{"compound": "Fe2GeO5", "space_group": "Cmcm", "method": "rigid-ion Morse (force field)", "average volume per atom [Å3/atom]": 10.6}